H2(a) + Br(a) → HBr(a) + H(a) on Mo(111) by r2SCAN+rVV10//rev-vdW-DF2 (remark: not checked against measurements) -> reaction energy (each species adsorbed separately) 1.73 eV
RuH(PF2)2(PF3)* fragmentation step giving RuH(PF2)(PF3)* + PF2* on an Ru(0001) slab by r2SCAN+rVV10//rev-vdW-DF2 (remark: this method puts whole depositions too far uphill) -> reaction energy (each species adsorbed separately) 0.19 eV